Computed values

tetragonal Al₂Ag₅Ca₂ (P4/mmm, no. 123) | PET-OMAD-S (machine-learned potential) (remark: without LO-TO splitting) | top optical phonon: 327 cm-1
monoclinic ZrHf₅S₂ (C2, no. 5) | SevenNet-0 (machine-learned potential) (remark: without LO-TO splitting) | top optical phonon: 331 cm-1
tetragonal CuPt₄Ni₃ (P4/mmm, no. 123) | SevenNet-l3i5 (machine-learned potential) (remark: without LO-TO splitting) | top optical phonon: 257 cm-1
YHfIr2 (P4/mmm) | SOGGA (remark: without LO-TO splitting) | top optical phonon: 198 cm-1